Calculated properties

crystal & space group & case & theory & remark & result \\
\hline
VRh$_{2}$Ga & I4/mmm, no. 139 & - & HSE06 hybrid DFT & - & net spin moment 0.31 μB per atom \\
PdAg$_{2}$GaF$_{6}$ & P$\bar{1}$, no. 2 & $\mathrm{Pd_{Ag}}^{0}$ defect, 30-atom cell & rev-vdW-DF2 & doubtful: the average over energy may be far from the value at the Fermi level itself, and can even change the other way & electronic DOS in a window of about ±0.4 eV centered on the Fermi energy 0.444 states/eV per atom \\